Computed values

formula	case	method	remark	bond dissociation energy at 0 K [eV]
gas-phase dissociation SiHEt3 → SiHEt2 + C2H5	-	ωB97M-V//ωB97X-D3(BJ)	not checked against measurements	3.77
dissociation of gaseous Li(OAc) into Li and OAc	-	B2GP-PLYP-D3(BJ)//ωB97X-D3(BJ)	not checked against measurements	5.13
gas-phase dissociation Me2NNH2 → CH3N(CH2)NH2 + H	parent molecule: 1,1-dimethylhydrazine	CCSD(T)//ωB97X-D3(BJ)	not checked against measurements	3.96
gas-phase dissociation Ta(O)Me → TaO + CH3	-	r2SCAN-D4//ωB97X-D3(BJ)	not checked against measurements	2.72
gas-phase bond fission of HfI3 yielding HfI2 + I	-	CCSD(T)//ωB97X-D3(BJ)	not checked against measurements; includes a large, rough spin-orbit shift	3.61
gas-phase bond fission of InBrI yielding InBr + I	-	PBE0-D3(BJ)//ωB97X-D3(BJ)	not checked against measurements	1.02
removal of CHF from gaseous C2HF3 to leave CF2	parent molecule: trifluoroethylene	ωB97M-V//ωB97X-D3(BJ)	not checked against measurements	4.52
removal of OH from gaseous AsH(OH) to leave AsH	-	r2SCAN-D4//ωB97X-D3(BJ)	not checked against measurements	3.23
the gas-phase dissociation GeMe3(SiH3) → GeMe2(SiH3) + CH3	-	CCSD(T)//ωB97X-D3(BJ)	not checked against measurements	3.32
gas-phase bond fission of CBr2I2 yielding CBrI2 + Br	-	CCSD(T)//ωB97X-D3(BJ)	not checked against measurements	2.18
gas-phase bond fission of Si(O)HBr yielding Si(O)H + Br	-	ωB97M-V//ωB97X-D3(BJ)	not checked against measurements	3.69
the gas-phase dissociation SnCl2(OMe) → SnCl(OMe) + Cl	-	ωB97M-V//ωB97X-D3(BJ)	not checked against measurements	1.79
the gas-phase dissociation ReO(NH2) → ReO + NH2	-	r2SCAN-D4//ωB97X-D3(BJ)	not checked against measurements; a ground state's spin is unsure; lacks the spin-orbit correction	4.31
gas-phase bond fission of NbFCl yielding NbF + Cl	-	r2SCAN-D4//ωB97X-D3(BJ)	not checked against measurements	5.09
gas-phase dissociation SeH(NHMe) → SeH + NHMe	-	CCSD(T)//ωB97X-D3(BJ)	not checked against measurements	2.20
gas-phase dissociation LaCl3(SMe2) → LaCl2(SMe2) + Cl	-	r2SCAN-D4//ωB97X-D3(BJ)	not checked against measurements	5.51